DFT results

We ran HSE06 hybrid DFT on the (100) surface of NbTe$_4$ in P4/mcc (13.0 Å thick film) and found that its calculated band gap is 0.00 eV. In experiments on bulk NbTe4 (P4/mcc), the band gap is 0 eV (metallic, no gap).
When a Zn dopant on an Ag site ($\mathrm{Zn_{Ag}}$) (site 3 of 4) in Au$_5$Ag$_4$In$_6$ in Cm (substituted fraction x = 1/12) is calculated with HSE06 hybrid DFT, the substitution energy is -0.56 eV.
We ran DFT (PBEsol) on Nb4Rh4AsP3 in Pm and found that its volume is 14.2 Å³/atom.
When a Se dopant on a Cl site ($\mathrm{Se_{Cl}}$) (site 1 of 2) in CuGaCl$_2$I$_2$ in P1 (substituted fraction x = 1/12) is calculated with HSE06 hybrid DFT, the calculated widest gap near the Fermi level is 2.086 eV, the calculated gap between filled and empty levels is 1.409 eV, the net spin moment of the cell is 1 μB and the largest spin moment on one atom is 0.384 μB.
We ran r2SCAN meta-GGA on neutral antisite In on the Bi sublattice ($\mathrm{In_{Bi}}$) in In$_2$BiSbTe$_4$ in P2/m (supercell of 32 atoms) and found that its calculated gap between filled and empty levels is 0.000 eV.
When the (11$\bar{2}$0) surface of TlMnAsI$_6$ in P312 (3.7 Å thick film) is calculated with DFT (PBEsol), the electron affinity is 4.29 eV.
We ran rev-vdW-DF2 on Hf substituting for W in 2H-WSe2 in P63/mmc (1 in 8) (remark: doubtful: it includes the strain energy of another functional's geometry) and found that its substitution energy is -0.89 eV.
When the (11$\bar{2}$0) surface of Ti$_2$PtCuAl$_2$ in P$\bar{6}$m2 (6.5 Å thick film) is calculated with r2SCAN meta-GGA, the surface energy is 1.94 J/m2.
We ran HSEsol+SOC on the (100) surface of CaPd$_2$GeSi in I4mm (8.4 Å thick film) and found that its calculated band gap is 0.00 eV.
We ran HSE06 hybrid DFT on a two-dimensional structure of CaGe$_2$P$_2$ in R$\bar{3}$m (1-layer-thick film) and found that its calculated band gap is 1.47 eV.
When a Te dopant on a Se site ($\mathrm{Te_{Se}}$) (site 2 of 5) in Nb$_2$Mo$_2$S$_3$Se$_5$ in P3m1 (substituted fraction x = 1/15) is calculated with PET-OMat-S (machine-learned potential) (remark: doubtful: it includes the strain energy of another functional's geometry), the substitution energy is 0.54 eV.
We ran DD-r2SCANH on LiHg2TlS4 in I-42m and found that its calculated widest gap near the Fermi level is 1.471 eV and its calculated gap between filled and empty levels is 1.471 eV.